Calculated properties

## cubic GaNi$_{4}$Lu (space group F-43m, #216)
HSE12s results
density of electronic states g(E) within roughly 0.2 eV on either side of the Fermi level: 0.530 states/eV per atom
isotropic shear modulus μ (Hill approximation): 36.13 GPa
Hill Young's modulus E$_{H}$: 100.5 GPa
elastic stiffness coefficient c$_{11}$: 200.9 GPa
elastic stiffness coefficient c$_{12}$: 127.8 GPa
elastic stiffness coefficient c$_{44}$: 35.87 GPa